Within LDA, a neutral native rhenium interstitial in Re2SeTe3 [No. 2] (36-atom cell) (remark: doubtful) is found to have a total magnetization of the cell of 0.025 Bohr magnetons and a maximum atom-resolved spin moment of 0.005 Bohr magnetons.

Within AM05, a neutral Sn-on-Bi antisite in In9SnBi2 [P4/mmm] (24-atom cell, from the pure elements) (remark: doubtful: it includes the strain energy of another functional's geometry) is found to have an energy of formation of 0.13 eV.

Within PBEsol, In3HfSc2 [No. 123] is found to have a bulk elastic modulus of 84 GPa.

Within HSE06, substitutional beryllium on the zinc site in zinc telluride [No. 181] (1 in 12) is found to have a cell length a of 4.292 Å, a unit-cell parameter c of 9.670 Å, a mean dopant–neighbour distance over the 4 closest atoms of 2.531 Å and a relative change in volume per atom of -1.929 %.

Within r2SCAN, a (100)-oriented NiCo2AgF8 surface [No. 65] (9.9 Å film) (remark: not the ground state) is found to have a magnetic moment per atom of 0.75 μB per atom.

A neutral O interstitial in SrCaY4S8 [R3m] (28-atom cell, from the pure elements) was studied in r2SCAN, where its energy of formation equals -1.08 eV.

Within PBEsol, a (10-10) film of FePt2 (about 13 Å thick, with Mn for the outermost Fe) is found to have a density of electronic states g(E) within roughly 0.2 eV on either side of the Fermi level of 0.827 states/eV per atom, a degree of spin polarisation around E_F of -28.00 % and a maximum atom-resolved spin moment of 3.906 Bohr magnetons.

Within r2SCAN, substitutional cobalt on the platinum site (next to 11 Cu and 1 Pt) in Cu8Pt3 [No. 12] (1 in 9) is found to have a density of electronic states g(E) within roughly 0.4 eV on either side of the Fermi level of 0.340 states/eV per atom, a degree of spin polarisation around E_F of -6.54 %, a total magnetization of the cell of 1.937 Bohr magnetons and a maximum atom-resolved spin moment of 1.954 Bohr magnetons.

Substitutional copper on the rhodium site (next to 6 Lu and 3 Sn) in SnRhLu [No. 157] (1 in 9) was studied in r2SCAN, where its density of electronic states g(E) within roughly 0.4 eV on either side of the Fermi level equals 0.443 states/eV per atom.

a (110)-oriented RhLiNa2H6 surface [No. 225] (10.2 Å film) was studied in PBEsol, where its electron affinity equals 2.69 eV.

Within r2SCAN, substitutional tin on the magnesium site (6-fold site) in majindeite (Mo3Mg2O8) (1 in 4) (remark: doubtful: a label or description may not fit the structure that was computed) is found to have a substitution energy E_sub of 3.76 eV.

Within r2SCAN, a (100)-oriented ZnLaSi surface [No. 119] (4.2 Å film) is found to have an electron affinity of 2.78 eV.

a (001)-oriented Ga4Rh surface [No. 114] (9.7 Å film) was studied in optB88-vdW (remark: doubtful), where its density of electronic states g(E) within roughly 0.2 eV on either side of the Fermi level equals 0.286 states/eV per atom.

Within r2SCAN, the (11-20) surface of LuAuSi [P-6m2] (4.3 Å film) is found to have a work function of 4.27 eV.

ScTi7In2C4P2 [P3m1] (middle pair) was studied in r2SCAN, where its cell length a equals 6.371 Å, its unit-cell parameter c equals 12.92 Å and its minimum distance between the two scandium atoms equals 4.484 Å.

A neutral lithium interstitial defect in cesium strontium trifluoride [No. 167] (30-atom cell, from the pure elements) was studied in PBEsol, where its energy of formation equals 1.50 eV.

RhPd [P-3m1] was studied in LDA, where its calculated band gap equals 0.00 eV.

Within vdW-DF, a (010)-oriented double perovskite PtZnLa2O6 surface (8.6 Å film) is found to have a calculated band gap of 0.44 eV.

Within r2SCAN+rVV10, SnPbSe2 [No. 11] is found to have a cell length a of 6.300 Å, a lattice constant b of 4.317 Å, a unit-cell parameter c of 8.562 Å, a theoretical density of 7.300 g cm⁻³, a mean NN distance of 2.760 Å and an average bond length from Se to its 5 closest atoms of 2.990 Å.

Within MACE-MPA-0 (machine-learned potential), NiCoRu [No. 25] is found to have a VRH shear modulus G of 117.0 GPa, a Hill-averaged Young's modulus of 299.5 GPa, a Poisson's ratio (Hill) of 0.280, a longitudinal sound speed in the polycrystalline material of 6.200 km/s, a polycrystalline transverse sound velocity of 3.425 km/s and a Debye temperature from elastic wave velocities of 494.4 K.

CoIr2Ru [No. 119] was studied in PBEsol+DMFT, where its largest persistent d-electron local moment in the paramagnet equals 0.399 Bohr magnetons and its largest instantaneous d-shell magnetic moment equals 1.560 Bohr magnetons.

Within r2SCAN, a (110)-oriented AuRuTi2 surface [No. 123] (4.3 Å film) is found to have a work function of 4.20 eV.

A neutral Al-on-As antisite (next to 3 Al and 1 Ga) in Ga3Al2P2As3 [Cm] (30-atom cell) was studied in PBEsol (remark: doubtful: the moment doesn't fit the electron count, so bands are partly filled on this k-mesh), where its total magnetization of the cell equals 0.740 Bohr magnetons and its maximum atom-resolved spin moment equals 0.099 Bohr magnetons.

Pd2Ta [No. 71] was studied in HSE06, where its calculated band gap equals 0.00 eV.

Within r2SCAN, 4Ha-tantalum(IV) selenide is found to have a density of electronic states g(E) within roughly 0.4 eV on either side of the Fermi level of 0.636 states/eV per atom.

Within r2SCAN, a (11-20)-oriented Cu2AgNi surface [No. 166] (6.6 Å film) is found to have a density of electronic states g(E) within roughly 0.2 eV on either side of the Fermi level of 0.576 states/eV per atom.

A neutral vanadium-on-gold antisite in VAuAg2S4 [No. 121] (32-atom cell) was studied in PBEsol+DMFT, where its largest persistent d-electron local moment in the paramagnet equals 2.364 Bohr magnetons and its largest instantaneous d-shell magnetic moment equals 2.657 Bohr magnetons.

a (110)-oriented Al2Co3Si surface [No. 123] (7.9 Å film) was studied in LDA, where its magnetic moment per atom equals 0.01 μB per atom.

A neutral tungsten vacancy in Ir2WV [No. 123] (32-atom cell) was studied in HSE06, where its density of electronic states g(E) within roughly 0.4 eV on either side of the Fermi level equals 0.650 states/eV per atom.

a (100)-oriented CdCs2GeTe4 surface [No. 121] (18.0 Å film) was studied in HSE06, where its ionisation energy equals 5.64 eV.

Within GAM, Bi3SbAs4Se4 [No. 8] (remark: doubtful: it includes the strain energy of another functional's geometry) is found to have a formation energy from the elements of 0.00 eV per atom.

Y2OIBr [No. 12] was studied in MACE-MPA-0 (machine-learned potential) (remark: doubtful: it includes the strain energy of another functional's geometry), where its formation energy from the elements equals -2.22 eV per atom.